First-principles data

| compound | space group | theory | formation energy [eV/atom] |
|---|---|---|---|
| Ni2Co2Ru3 | R-3m | DFT-PBEsol | 0.17 |